DFT results

Q: What does r2SCAN+rVV10//rev-vdW-DF2 give for the cleavage of adsorbed SiHCl into adsorbed SiH and one Cl adatom on the Si-terminated (021) face of TiSi<sub>2</sub> in the C49 structure (lattice constants ordered a < c < b) (remark: not checked against measurements)?
A: The reaction energy (each species adsorbed separately) is -0.68 eV.

Task: estimate the r²SCAN result for an In atom (bonded to 5 O; 2.43 Å from the defect) at interstitial H (charge -1; as a hydroxyl; nearest metals Zn at 2.4 Å, In at 2.4 Å, In at 2.8 Å, Zn at 3.0 Å and In at 3.0 Å) in amorphous InZnO_x (In/Zn = 1/2) (remark: such values missed their lab check, which had only other elements; a learned potential made the glass; it may ionize in a larger cell; metals trap two of the electrons, and in HSE06 such forms are almost never as stable as charge +1).
Answer: quadrupole coupling C_Q of ¹¹⁵In 232 MHz and field-gradient asymmetry η 0.88

Task: estimate the RPBE + dilute-defect thermodynamics result for Mo on Al's site in Al5Mo in R-3c (the 18e Al site) (remark: not checked against measurements).
Answer: effective formation energy at low temperature (stoichiometric crystal) 2.14 eV

Q: What does rev-vdW-DF2 give for PO* → O* + P* on the Si-terminated (011) facet of RhSi (MnP structure type, axes b < a < c) (remark: not checked against measurements)?
A: The reaction energy (each species adsorbed separately) is 0.79 eV.